optB86b-vdW on r2SCAN geometries predicts that dissolved Ag in ZrN in Fm-3m (rich limits set by the pure elements or spontaneous vacancies, ignoring other compounds) (remark: not checked against measurements) has an activation energy for interstitial diffusion at equilibrium under Zr-rich conditions, referenced to the most stable site of 7.02 eV and an activation energy for interstitial diffusion at equilibrium under N-rich conditions, referenced to the most stable site of 9.67 eV. PBEsol on r2SCAN geometries predicts that dissolved Co in NbN in P-6m2 (rich limits from the elemental reference phases or the onset of spontaneous vacancy formation, neglecting secondary compound phases) (remark: not checked against measurements) has an activation energy for interstitial diffusion at equilibrium under Nb-rich conditions, referenced to the most stable site of 5.94 eV and an activation energy for interstitial diffusion at equilibrium under N-rich conditions, referenced to the most stable site of 8.60 eV. DFT (r2SCAN) gives dissolved Co in TaN in P-6m2 (rich limits from the elemental reference phases or the onset of spontaneous vacancy formation, neglecting secondary compound phases) (remark: not checked against measurements) an activation energy for interstitial diffusion at equilibrium under Ta-rich conditions, referenced to the most stable site of 7.62 eV and an activation energy for interstitial diffusion at equilibrium under N-rich conditions, referenced to the most stable site of 10.28 eV. optB86b-vdW on r2SCAN geometries predicts that dissolved Ni in Mo2N in I41/amd (rich limits set by the pure elements or spontaneous vacancies, ignoring other compounds) (remark: not checked against measurements; the host's order may not be its lowest; the perfect host can distort, which makes this less sure; a lower, rearranged form of the interstitial may be missing; this route is in doubt) has an activation energy for interstitial diffusion at equilibrium under Mo-rich conditions, referenced to the most stable site of 4.28 eV and an activation energy for interstitial diffusion at equilibrium under N-rich conditions, referenced to the most stable site of 4.54 eV. RPBE on r2SCAN geometries predicts that dissolved Cu in TiC in Fm-3m (rich limits set by the pure elements or spontaneous vacancies, ignoring other compounds) (remark: not checked against measurements) has an activation energy for interstitial diffusion at equilibrium under Ti-rich conditions, referenced to the most stable site of 4.71 eV and an activation energy for interstitial diffusion at equilibrium under C-rich conditions, referenced to the most stable site of 4.21 eV. optB86b-vdW on r2SCAN geometries predicts that dissolved Sn in WSi2 in I4/mmm (rich limits from the elemental reference phases or the onset of spontaneous vacancy formation, neglecting secondary compound phases) (remark: not checked against measurements; may not be converged with the cell's size; a lower, disordered structure isn't counted; this route is in doubt) has an activation energy for interstitial diffusion at equilibrium under W-rich conditions, referenced to the most stable site of 8.76 eV and an activation energy for interstitial diffusion at equilibrium under Si-rich conditions, referenced to the most stable site of 8.30 eV. DFT (r2SCAN) gives dissolved Ru in Ta2C in P-3m1 (rich limits from the elemental reference phases or the onset of spontaneous vacancy formation, neglecting secondary compound phases) (remark: not checked against measurements; a lower, disordered structure isn't counted; this route is in doubt) an activation energy for interstitial diffusion at equilibrium under Ta-rich conditions, referenced to the most stable site of 7.08 eV and an activation energy for interstitial diffusion at equilibrium under C-rich conditions, referenced to the most stable site of 8.18 eV. optB86b-vdW on r2SCAN geometries predicts that dissolved Zn in TaC in Fm-3m (rich limits set by the pure elements or spontaneous vacancies, ignoring other compounds) (remark: not checked against measurements) has an activation energy for interstitial diffusion at equilibrium under Ta-rich conditions, referenced to the most stable site of 7.47 eV and an activation energy for interstitial diffusion at equilibrium under C-rich conditions, referenced to the most stable site of 8.07 eV. DFT (r2SCAN) predicts that dissolved Ni in TiB2 in P6/mmm (rich limits from the elemental reference phases or the onset of spontaneous vacancy formation, neglecting secondary compound phases) (remark: not checked against measurements; may not be converged with the cell's size; this route is in doubt) has an activation energy for interstitial diffusion at equilibrium under Ti-rich conditions, referenced to the most stable site of 6.11 eV and an activation energy for interstitial diffusion at equilibrium under B-rich conditions, referenced to the most stable site of 6.01 eV. optB86b-vdW on r2SCAN geometries gives dissolved Mn in NiSi in Pnma (rich limits from the elemental reference phases or the onset of spontaneous vacancy formation, neglecting secondary compound phases) (remark: not checked against measurements) an activation energy for interstitial diffusion at equilibrium under Ni-rich conditions, referenced to the most stable site of 3.20 eV and an activation energy for interstitial diffusion at equilibrium under Si-rich conditions, referenced to the most stable site of 4.14 eV. optB86b-vdW on r2SCAN geometries gives dissolved Ag in Ta4N5 in I4/m (rich limits from the elemental reference phases or the onset of spontaneous vacancy formation, neglecting secondary compound phases) (remark: not checked against measurements; this route is in doubt) an activation energy for interstitial diffusion at equilibrium under Ta-rich conditions, referenced to the most stable site of 5.84 eV and an activation energy for interstitial diffusion at equilibrium under N-rich conditions, referenced to the most stable site of 5.71 eV. DFT (r2SCAN) predicts that dissolved Ni in TaSi2 in P6222 (rich limits from the elemental reference phases or the onset of spontaneous vacancy formation, neglecting secondary compound phases) (remark: not checked against measurements) has an activation energy for interstitial diffusion at equilibrium under Ta-rich conditions, referenced to the most stable site of 3.69 eV and an activation energy for interstitial diffusion at equilibrium under Si-rich conditions, referenced to the most stable site of 3.00 eV.